First-principles data

tetragonal InPt₂Y₂ (100) surface [P4/mbm], slab thickness = 11.5 Å / DFT-PBEsol / calculated band gap 0.00 eV
monoclinic In₃ScY₂Se₆ (010) surface [C2/m], slab thickness = 12.0 Å / DFT-HSE06 / calculated band gap 1.31 eV
rhombohedral TaZr₃C₂N₂ (112̄0) surface [R3̄m], slab thickness = 8.0 Å / DFT-r2SCAN / calculated band gap 0.00 eV
CdZnTe2 [Pmc21] / HSE12s / calculated band gap 1.86 eV